DFT results

Formula & Space group & Case & Method & Remark & Result \\
\hline
La4Pd2Ag5 & P2/m, monoclinic & (100) surface plane, thickness t = 7.4 Å & r2SCAN+SOC & doubtful: it includes the strain energy of another functional's geometry & surface energy 1.07 J/m^2 \\
SrPdRuGe2 & I-4m2, tetragonal & neutral missing ruthenium atom, calculated in a cell of 25 atoms & hybrid DFT (HSE06) & - & density of states within about 0.4 eV of the Fermi energy 0.285 states/eV per atom \\